When tetragonal BaCu2S2 is calculated with HSE06, the p-type Fermi surface complexity factor calculated with the HSE06 hybrid functional is 2.6, the minimum effective mass of holes over all directions at the HSE06 level is 1.18 m₀, the largest principal hole effective mass (HSE06) is 1.40 m₀, the minimum vertical separation between the two highest valence bands near the VBM (HSE06) is 0.01 eV, the assured Nv*K* for holes (HSE06) is 2.3 and the assured DOS mass md* for holes from HSE06 is 2.09 m₀.
When triclinic AlCu2InS3Se (space group P1, #1) is calculated with HSE06, the p-type Fermi surface complexity factor calculated with the HSE06 hybrid functional is 1.9, the minimum effective mass of holes over all directions at the HSE06 level is 0.51 m₀, the largest principal hole effective mass (HSE06) is 2.34 m₀, the minimum vertical separation between the two highest valence bands near the VBM (HSE06) is 0.02 eV, the assured Nv*K* for holes (HSE06) is 1.9 and the assured DOS mass md* for holes from HSE06 is 1.52 m₀.